Computed values

filled skutterudite LaRu$_{4}$As$_{12}$ (space group Im-3), (211) surface, terminated by Ru (out of LaRu$_{2}$) over As by r²SCAN → work function 4.53 eV
α-Al$_{2}$O$_{3}$ (space group R-3c), Hf$_{Al}$–Zr$_{Al}$ complex by PBE0 → transition level above valence band (+2/+1) 5.51 eV, transition level above valence band (+1/0) 6.24 eV, transition level above valence band (0/-1) 7.16 eV, transition level above valence band (-1/-2) 8.18 eV
AgBiFe$_{2}$O$_{6}$(O$_{2}$) (space group P1) by r²SCAN → energy above hull 91 meV/atom, cohesive energy 4.03 eV/atom, density 6.07 g/cm³, formation energy with spin-orbit coupling -0.896 eV/atom
InAl3As4 (space group P-43m), As on In's site, in the growth that favours it most by r²SCAN with HSE06 band edges → formation energy with Fermi level at valence band top (charge +2) -0.21 eV, formation energy with Fermi level at valence band top (charge +1) 0.37 eV, formation energy with Fermi level at valence band top (charge 0) 1.42 eV, formation energy with Fermi level at valence band top (charge -1) 3.55 eV, formation energy with Fermi level at valence band top (charge -2) 5.74 eV
A-La$_{2}$O$_{3}$, N$_{O}$–H$_{i}$ complex by HSE → metastable transition level above valence band (+4/+3) 1.46 eV, metastable transition level below conduction band (+4/+3) 3.85 eV, metastable transition level above valence band (+1/0) 1.08 eV, metastable transition level below conduction band (+1/0) 4.22 eV, metastable transition level above valence band (0/-1) 4.96 eV, metastable transition level below conduction band (0/-1) 0.35 eV
KY(SeO$_{3}$)$_{2}$ (space group Pnma), (100) surface, terminated by Se over O, 2 O and Y, from the bulk band edges by HSE → electron affinity 1.25 eV
SrLaSbTe (space group R3m), point defect Zr$_{La}$, growth conditions giving the lowest defect formation energy by r²SCAN+rVV10 with HSE06 band edges → formation energy with Fermi level at valence band top (charge +1) 0.17 eV, formation energy with Fermi level at valence band top (charge 0) 1.07 eV
Pb$_{2}$TeBr$_{2}$ (space group P-3m1) by r²SCAN+rVV10 → calculated layer band gap 2.18 eV, calculated layer band gap with spin-orbit coupling 1.33 eV
MnSnSb$_{2}$O$_{8}$ (space group Cmmm), (001) surface, terminated by a half layer of SbO$_{2}$ over MnO$_{2}$ by r²SCAN → work function 5.49 eV
KDyS$_{2}$ (space group R-3m), point defect Mg$_{Dy}$ by r²SCAN+rVV10 with HSE06 band edges → unpaired electrons outside 4f shells (charge +1) 0.00, unpaired electrons outside 4f shells (charge 0) 1, unpaired electrons outside 4f shells (charge -1) 0.00
Cu$_{2}$HgSiTeS$_{3}$ (space group Cm), point defect Mg$_{Cu}$ by HSE → transition level above valence band (+1/0) 1.20 eV, transition level below conduction band (+1/0) 0.01 eV
C12H10Eu2O16 (space group P-1), (010) surface, ending in O over O and EuH by r²SCAN+rVV10 → outer atoms move out from slab middle (O) -0.01 Å
In$_{3}$Se$_{2}$S$_{2}$ (space group C2/m), (100) surface, terminated by S over In by r²SCAN+rVV10 → surface energy 0.32 J/m²
Zn$_{4}$P$_{6}$N$_{12}$S (space group I-43m), point defect As$_{S}$, chemical potentials set by the host's decomposition products by r²SCAN with HSE06 band edges → formation energy with Fermi level at valence band top (charge +3) 0.74 eV, formation energy with Fermi level at valence band top (charge +2) 0.19 eV, formation energy with Fermi level at valence band top (charge +1) 0.43 eV, formation energy with Fermi level at valence band top (charge 0) 1.37 eV, formation energy with Fermi level at valence band top (charge -1) 3.10 eV
Zr$_{3}$GeO (space group Cmcm), point defect v$_{Ge}^{×}$, Ge-rich growth conditions by r²SCAN → defect formation energy 3.63 eV
Cu2ZnSnSeS3 (space group P1), Mn on Sn's site by r²SCAN with HSE06 band edges (remark: further charges may be stable) → transition level above valence band (-1/-2) 1.15 eV, transition level below conduction band (-1/-2) 0.01 eV